Simulation summary

HISS+SOC run on In4S2Se3Te, atomically thin sheet (remark: doubtful) finished: ionization potential = 6.5 eV
PBEsol+D3(BJ) run on Sn2MgO3 [Pmmn, No. 59], atomically thin sheet, 2 layers finished: ionization potential = 4.3 eV
DFT (PBEsol) run on Zn2Hg2CdSe5(11-20) [R3m, No. 160], 4.2 Å film finished: ionization potential = 5.6 eV
v2-sregTM run on Bi2Mg2Sr(110) [C2/m, No. 12], 9.0 Å film finished: ionization potential = 4.5 eV
DFT (PBEsol) run on CaI2, bromine-for-iodine substitution in a sheet, 1 in 24 finished: ionization potential = 6.7 eV
DFT (r2SCAN) run on VTaO5(100) [P4/n, No. 85], 10.2 Å film (remark: doubtful: the cell's symmetry or starting geometry may have kept it from a lower structure) finished: ionization potential = 7.5 eV
DFT (r2SCAN) run on HgGeSe(110) [Pmn2_1, No. 31], 6.6 Å film finished: ionization potential = 4.7 eV
DFT (r2SCAN) run on Pd2SeS3(100) [P2_1, No. 4], 17.3 Å film finished: ionization potential = 4.9 eV
hybrid DFT (HSE06) run on Pb2CaO2Cl2 [C2/m, No. 12], atomically thin sheet, 1 layer finished: ionization potential = 6.8 eV
r²SCAN+rVV10 run on PtSnO4(110) [I4_1md, No. 109], 4.6 Å film finished: ionization potential = 6.9 eV
hybrid DFT (HSE06) run on Al2In3Sb5(100) [I-4m2, No. 119], 6.8 Å film finished: ionization potential = 5.0 eV
r²SCAN+D3(BJ) run on BaPdO3 [C2/m], (010) surface, 8.4 Å film finished: ionization potential = 5.2 eV